First-principles data

| crystal | system | theory | remark | energy of reaction for passivation, with the atomic chemical potential fixed by F$_{2}$ molecules and E$_{F}$ at the centre of the Si$_{0.25}$Ge$_{0.75}$ band gap (negative if energy is released) [eV] | ΔE$_{pass}$ for HF → 1/2 H$_{2}$ passivation (exothermic < 0), E$_{F}$ at midgap of Si$_{0.25}$Ge$_{0.75}$ [eV] |
|---|---|---|---|---|---|
| Ge dangling bond (backed by two Ge and one Si) with added F near the interface of SiO2 on relaxed Si0.25Ge0.75(001) | at a depth of 0.5 Å in the Si$_{0.25}$Ge$_{0.75}$ from interface 2 | DFT-HSE06 | one site in one model; the site was built around H, so may be tight; a lower structure may be missing; not checked against measurements | -3.79 | -0.88 |